At the r2SCAN meta-GGA level, a metal with a share of the trapped electrons at an O vacancy holding one H (charge -1; with two electrons trapped on metals) in a-In–Ga–Zn–O with cation ratio In:Ga:Zn = 5:1:3 (remark: such values missed their lab check, which had only other elements; a learned potential made the glass; most sites may ionize in a larger cell; most sites are probably less stable than at charge +1) shows a site-averaged magnitude of C_Q for ¹¹⁵In (30 sites with In in that position) of 249 MHz, a min. absolute ¹¹⁵In QCC (C_Q, 30 In sites) of 86 MHz, a largest absolute ¹¹⁵In quadrupole coupling constant C_Q among 30 sites where the atom is In of 415 MHz, a 1σ width of the distribution of indium-115 quadrupolar coupling (C_Q) magnitudes over 30 In sites of 86 MHz, an unsigned ¹¹⁵In QCC (C_Q), avg. of the 20 sites with In–O CN of 4 of 238 MHz and an unsigned ¹¹⁵In QCC (C_Q), avg. of the 6 sites with In–O CN of 5 of 191 MHz. According to LAK on r²SCAN geometries, a metal with a share of the trapped electrons at interstitial H (charge -1; with two electrons trapped on metals) in amorphous In-Ga oxide (In:Ga = 1:1) (remark: such values missed their lab check, which had only other elements; a learned potential made the glass; some sites may ionize in a larger cell; some sites aren't minima in HSE06; most sites include a lasting rearrangement of the glass; most sites are probably less stable than at charge +1) has an unsigned ¹¹⁵In QCC (C_Q), avg. of the 11 sites with In–O CN of 5 of 276 MHz. At the LAK on r²SCAN geometries level, a metal with a share of the trapped electrons at interstitial H (charge -1; with two electrons trapped on metals) in amorphous In₂O₃ (remark: such values missed their lab check, which had only other elements; a learned potential made the glass; most sites may ionize in a larger cell; some sites aren't minima in HSE06; most sites include a lasting rearrangement of the glass; most sites are probably less stable than at charge +1) shows a site-averaged magnitude of C_Q for ¹¹⁵In (63 sites with In in that position) of 234 MHz, a min. absolute ¹¹⁵In QCC (C_Q, 63 In sites) of 59 MHz, a largest absolute ¹¹⁵In quadrupole coupling constant C_Q among 63 sites where the atom is In of 447 MHz, a 1σ width of the distribution of indium-115 quadrupolar coupling (C_Q) magnitudes over 63 In sites of 82 MHz, an unsigned ¹¹⁵In QCC (C_Q), avg. of the 10 sites with In–O CN of 3 of 316 MHz and an unsigned ¹¹⁵In QCC (C_Q), avg. of the 41 sites with In–O CN of 4 of 228 MHz. At the LAK on r²SCAN geometries level, the nearest metal to an H on metal at interstitial H (charge -1) in amorphous In-Ga-Zn oxide (In:Ga:Zn = 2:1:1) (remark: such values missed their lab check, which had only other elements; a learned potential made the glass; some sites aren't minima in HSE06; some sites include a lasting rearrangement of the glass; most sites probably have a lower form) shows a site-averaged magnitude of C_Q for ¹¹⁵In (14 sites with In in that position) of 237 MHz, a min. absolute ¹¹⁵In QCC (C_Q, 14 In sites) of 124 MHz, a largest absolute ¹¹⁵In quadrupole coupling constant C_Q among 14 sites where the atom is In of 396 MHz, a 1σ width of the distribution of indium-115 quadrupolar coupling (C_Q) magnitudes over 14 In sites of 82 MHz and a ¹¹⁵In quadrupole coupling constant magnitude C_Q averaged over the 10 sites where the ¹¹⁵In bonds to 5 O and 1 H of 237 MHz. At the HSE06 on r²SCAN geometries level, the metal atom (of those within 4 Å) whose 1s level changes most at an O vacancy (charge +2) in a-In–Ga–Zn–O with cation ratio In:Ga:Zn = 2:3:1 (remark: such values missed their lab check, which had only other elements; a learned potential made the glass; some sites include a lasting rearrangement of the glass) shows a site-averaged magnitude of C_Q for ¹¹⁵In (14 sites with In in that position) of 302 MHz, a min. absolute ¹¹⁵In QCC (C_Q, 14 In sites) of 190 MHz, a largest absolute ¹¹⁵In quadrupole coupling constant C_Q among 14 sites where the atom is In of 700 MHz, a 1σ width of the distribution of indium-115 quadrupolar coupling (C_Q) magnitudes over 14 In sites of 125 MHz, an unsigned ¹¹⁵In QCC (C_Q), avg. of the 4 sites with In–O CN of 4 of 386 MHz and an unsigned ¹¹⁵In QCC (C_Q), avg. of the 9 sites with In–O CN of 5 of 262 MHz.